Simulation summary

compound; space group; case; functional; remark; result; observed
AlAg2BS4; I-4; oxygen at an interstitial site; r²SCAN, against HSE06's band edges; -; "defect acceptor level above the valence band edge 1.67 eV; deepest defect level measured from the nearest band edge 1.56 eV"; -
Zn2SrO3; Cmc21; ion: Cu, by: interstitial, directions: 1; r²SCAN (on a learned potential's structures, which DFT didn't relax again where its forces were small, with any size correction from that potential's own relaxations); here with no correction for the supercell's size; copper interstitial migration energy along the most favorable pathway 0.657 eV; -
Ni2CoTi(001) surface; Cmcm; slab: large; RPBE; -; "E_ads(O) from RPBE -1.039 eV; RPBE Ead(OOH) 2.74 eV; E_ads(O) − E_ads(OOH) (RPBE) -3.78 eV"; -
W12Sc11SbO48; P2/m; -; r²SCAN+U; the magnetic order is undecided; net magnetic moment μ 0.17 μ_B/atom; -
GaSr3Na3P4; P63mc; -; r2SCAN; -; heat of formation -0.96 eV/atom; -
Ti20CrBa7O36; P1; -; r²SCAN+U; -; "shear modulus 86 GPa; elastic modulus 214 GPa"; -
Cd2PdCa; Pnma; -; r2SCAN; -; volume per atom 22.3 Å³ per atom; -
iron monosilicide(221) surface; Pm-3m; spin polarisation off; r2SCAN; -; E_vac − EF 4.68 eV; -
Rh3Ni3Ti2(112) surface; Pmmm; -; r2SCAN; -; "O adsorption energy (r2SCAN) -1.29 eV; N adsorption energy (r2SCAN) -0.86 eV; r2SCAN-calculated ΔΔE_ads(N − O) 0.432 eV"; -
HgAu2Mg3; P4/mmm; -; r2SCAN; -; "shear modulus 31 GPa; elastic modulus 81 GPa"; -
MoInO3; P21/m; -; r²SCAN+U+rVV10; -; heat of formation -1.78 eV/atom; -
chalcopyrite BeSnAs2; I-42d; (110) surface; HSE06, as a correction to r²SCAN+rVV10; -; "ionisation energy calculated with HSE06 5.21 eV; HSE06 electron affinity of the most stable surface 3.95 eV"; -
Co2SiO4; Fd-3m; (111) surface; r2SCAN; -; γ_surf 1.50 J/m²; -
CuIn2PSe2; I-4m2; -; r2SCAN; no self-trapped carrier was found; self-trapped hole (STH) binding energy 0.00 eV; -
trirutile Cr2TeO6; -; -; r²SCAN+U; -; "largest local moment 2.40 Bohr magnetons; magnetization 0.00 T; energy change from FM to the most stable non-FM ordering -25 meV per magnetic atom"; ordered moment 2.45 μB (for Cr, 4.2 K)
Ga6Ni5; Immm; -; r2SCAN; -; net magnetic moment μ 0.00 μ_B/atom; -
Be26BiSe27; F-43m; -; HSEsol; -; theoretical electronic band gap 0.00 eV; -
Y4C5; Pbam; dilute F solute; r2SCAN; -; "solution energy of F on the C site -4.99 eV; enthalpy of solution of F substituting for C at the solubility limit 1.14 eV; ΔV per F-for-C substitution -2.1 Å^3"; -
NaGe2N3; Cmc21; -; r2SCAN; -; bulk modulus 152 GPa; -
In2Ag2TeSe3; C2; neutral missing silver atom; r²SCAN+rVV10 with the RPA's correction; -; RPA-corrected silver vacancy formation energy 0.81 eV; -
KCdGeAs2; P-1; -; an optimally tuned hybrid with spin-orbit coupling; -; theoretical electronic band gap 1.38 eV; -
Cd4TeSe2S; I-42m; -; HSE06+D3; -; theoretical electronic band gap 1.63 eV; -
barium chloride iodide; P4/nmm; -; r²SCAN+rVV10; -; theoretical electronic band gap 3.98 eV; -
SnCd2SiP4; I-4; boron substitutional on phosphorus; r²SCAN, against HSE06's band edges; -; "EC − ED 1.49 eV; defect acceptor level above the valence band edge 0.49 eV; deepest defect level measured from the nearest band edge 0.71 eV"; -